Au3Cu3Sn5Bi (P3m1) by DFT-r2SCAN => cell parameter a 4.297 Å, c lattice constant 15.96 Å, D_calc 10.30 g/cm^3, mean NN distance 2.696 Å
BaSrZr2O6 (P4/mmm), +1.6% uniaxial strain along [001] by MACE-MPA-0+D3(BJ) (machine-learned potential) => atomic volume 15.0 Å3/atom
Al2NiRu (P4/mmm, no. 123) by DFT-PBE => cell parameter a 3.002 Å, c lattice constant 5.727 Å, D_calc 6.877 g/cm^3, mean NN distance 2.560 Å, d_min(Al–first shell) 2.559 Å, distance from Al to its farthest first-shell neighbor 3.002 Å
AlScGa2O6 (P1, no. 1) by DFT (LDA) => electron effective mass m* 0.35 m₀